Calculated properties

With rev-vdW-DF2, we obtain for rhombohedral Li2Zn2AlSb (No. 160) a calculated VBM–CBM gap of 0.00 eV.
Calculations on orthorhombic NbVN2 (No. 51) with PBEsol (remark: doubtful) yield a configurational energy (P-6m2 ordering taken as zero) of -18.10 meV per atom.
Calculations on GaIn3As3Sb (Pmm2) with MACE-MPA-0 (machine-learned potential) yield a bulk modulus K of 50 GPa.
With PBE, we obtain for WC-type NbN (under biaxial strain of -1.6% in the (0001) plane) a density of states N(E) averaged over approximately E_F ± 0.2 eV of 0.102 states/eV per atom, a strain-induced change in total energy of 13.40 meV per atom and an average in-plane stress (tensile positive) of -12.38 GPa.
With rSCAN, we obtain for monoclinic Hf2ZrTiN4 (No. 8) (under biaxial strain of +3% in the (010) plane) a density of states N(E) averaged over approximately E_F ± 0.2 eV of 0.348 states/eV per atom.
With PBEsol, we obtain for tetragonal PtNi3AuZn3 (No. 115) (under biaxial strain of +1.6% in the (100) plane) a calculated VBM–CBM gap of 0.00 eV.
Calculations on trigonal Ge5Si3 (No. 156) with PET-OMAD-S (machine-learned potential) yield a ΔE_f of 0.01 eV atom⁻¹.
Calculations on tetragonal KLaTi2O6 (No. 123) (under biaxial strain of -3% in the (100) plane) with LDA (remark: doubtful) yield an orientationally averaged effective hole mass (harmonic average) of 1.287 m₀.